Calculated properties

TaAlPb2O6 (Fm-3m); r2SCAN+rVV10; conduction-band effective mass: 0.28 m0
Ti2PbSrO6 (P4/mmm), (001)-plane biaxial strain: +1.5%, cell clamped out of plane; r²SCAN (remark: doubtful: the result may have an error that comes from the set-up or the analysis); conduction-band effective mass: 0.69 m0
ordered Sc0.5Ga0.5N (P-4m2), uniaxial [100] strain of +1.5%; GLLB-SC; conduction-band effective mass: 0.30 m0
Cd2GeSiN4 (P21); GGA-PBE; conduction-band effective mass: 0.22 m0
Ga5In2P7 (R3m), uniaxial [1-100] strain of +4.5%; GGA-PBEsol; conduction-band effective mass: 0.19 m0
B4P3N (P-43m); GGA-PBEsol; conduction-band effective mass: 0.44 m0
MoSTe, sheet, ε = +2% along the shortest lattice translation, zero transverse strain; GGA-PBEsol; conduction-band effective mass: 0.66 m0
AlGaBN3 (P3m1), at 10 gigapascals; GGA-PBE; conduction-band effective mass: 0.41 m0
MoSeTe (P6_3mc); PBE+D3(BJ); conduction-band effective mass: 0.49 m0
Lu2InGaO6 (R3); GGA-PBEsol; conduction-band effective mass: 0.29 m0
WMoSe4, sheet, +2.25% uniaxial strain along a shortest lattice vector, other dimensions held; GLLB-SC; conduction-band effective mass: 0.40 m0
AlScYN3 (C2/m), at 3 gigapascals; SCAN; conduction-band effective mass: 0.33 m0
Y2HfTiO7 (Cm); r²SCAN; conduction-band effective mass: 2.44 m0
ordered ZrSe1.5S0.5, sheet, +1.5% in-plane biaxial strain; GGA-PBE; conduction-band effective mass: 0.41 m0
Al3P2As (P3m1), +1.6% equibiaxial strain in (0001); SCAN; conduction-band effective mass: 0.33 m0
SnHf2O6 (I4/mmm), at 4 gigapascals; GGA-PBEsol; conduction-band effective mass: 0.31 m0